First-principles data

hexagonal ScMgAu in P-62m by r2SCAN meta-GGA -> second-order elastic constant C11 110 GPa, second-order elastic constant C12 73.3 GPa, second-order elastic constant C13 79.1 GPa, second-order elastic constant C33 93.5 GPa, second-order elastic constant C44 48.7 GPa
MnP2O6 in C2/c by r2SCAN+U -> second-order elastic constant C46 -8.2 GPa
PbBi6O4(PO4)4 in P-1 by r2SCAN meta-GGA -> second-order elastic constant C11 149 GPa, second-order elastic constant C12 25.4 GPa, second-order elastic constant C13 49.5 GPa, second-order elastic constant C22 121 GPa, second-order elastic constant C23 44.5 GPa, second-order elastic constant C33 101 GPa
triclinic Li2C2O2N8·4H2O in P-1 by r2SCAN+rVV10 -> second-order elastic constant C24 -10.0 GPa, second-order elastic constant C25 4.6 GPa, second-order elastic constant C26 -6.8 GPa, second-order elastic constant C34 -1.9 GPa, second-order elastic constant C35 -10.5 GPa, second-order elastic constant C36 -8.1 GPa